Crystal; Symmetry; Theory; Cell volume per atom [A^3/atom]
triclinic LaBrClI; P-1, #2; PET-OMat-S (machine-learned potential); 32.9